First-principles data

DFT (r2SCAN) gives NdCuOSe (space group P4/nmm) a nearest neighbours (Nd–O) of 2.33 Å and a nearest neighbours (Cu–Se) of 2.51 Å. DFT (r2SCAN) gives Nb$_4$AgSnC$_2$ (space group P$\bar{6}$m2) a nearest neighbours (Nb–C) of 2.17 Å, a nearest neighbours (Nb–Ag) of 2.98 Å and a nearest neighbours (Nb–Sn) of 2.99 Å. DFT (r2SCAN) gives CoNb$_3$Se$_6$ (space group P6$_3$22) a nearest neighbours (Co–Se) of 2.53 Å and a nearest neighbours (Nb–Se) of 2.60 Å. r²SCAN+rVV10 gives C$_{25}$H$_{32}$F$_6$NO$_2$PRu (space group P1) a nearest neighbours (Ru–C) of 2.17 Å.